Calculated properties

Task: estimate the SCAN result for Hf3TiO8 (space group P2/m) ((100) plane strained biaxially by +1%, remaining dimensions unchanged).
Answer: strain energy per atom 3.658 meV/atom and mean in-plane stress σ∥ (positive = tensile) 5.463 GPa

Q: What does PBE give for SiGe7 (space group Amm2) (+1.2% shear strain between [100] and [010])?
A: The strain energy per atom is 0.345 meV/atom and the shear stress σs is 0.398 GPa.

Q: What does MACE-MPA-0 (machine-learned potential) give for Ga2AsSb (space group Pmm2) (+2.4% (100) biaxial strain)?
A: The strain energy per atom is 9.860 meV/atom and the mean in-plane stress σ∥ (positive = tensile) is 2.399 GPa.

Task: estimate the PBEsol result for Ba2LaCu3O7 (space group Pmmm) (+0.8% (001) biaxial strain).
Answer: strain energy per atom 1.259 meV/atom and mean in-plane stress σ∥ (positive = tensile) 2.120 GPa

Q: What does PBE give for HgZnSe2 (space group P3m1) (-1% uniaxial strain along [0001])?
A: The strain energy per atom is 0.534 meV/atom and the stress along the uniaxial loading direction (positive for tension) is -0.638 GPa.

Q: What does MACE-MPA-0 (machine-learned potential) give for TiV2RuO6 (space group R3) ((0001) plane strained biaxially by +1%, remaining dimensions unchanged)?
A: The strain energy per atom is 3.010 meV/atom and the mean in-plane stress σ∥ (positive = tensile) is 4.389 GPa.

Q: What does MACE-MPA-0+D3(BJ) (machine-learned potential) give for HgO (space group P3221) (+1.5% (0001) biaxial strain)?
A: The strain energy per atom is 1.426 meV/atom and the mean in-plane stress σ∥ (positive = tensile) is 0.883 GPa.

Q: What does GFN1-xTB (tight binding) give for CSi3 (space group P3m1) (+1.2% (0001) biaxial strain)?
A: The strain energy per atom is 2.763 meV/atom and the mean in-plane stress σ∥ (positive = tensile) is 2.491 GPa.

Task: estimate the CHGNet 0.3.0 (machine-learned potential) result for GeSi7 (space group R3m) (+2% biaxial strain in the (0001) plane).
Answer: strain energy per atom 4.787 meV/atom and mean in-plane stress σ∥ (positive = tensile) 1.543 GPa

Task: estimate the PBE result for a sheet of Sb2S3 (+2.25% biaxial strain in its plane).
Answer: strain energy per atom 4.191 meV/atom and mean in-plane stress (σxx + σyy)/2 (negative in compression) 0.696 N/m

Q: What does PET-OMAD-S (machine-learned potential) give for LiOsO3 (space group R-3c) (+1.5% (0001) biaxial strain)?
A: The strain energy per atom is 3.657 meV/atom and the mean in-plane stress σ∥ (positive = tensile) is 3.988 GPa.

Task: estimate the PBEsol result for ScInGaAlO6 (space group R3) (+1.5% biaxial strain in the (0001) plane).
Answer: strain energy per atom 5.496 meV/atom and mean in-plane stress σ∥ (positive = tensile) 5.814 GPa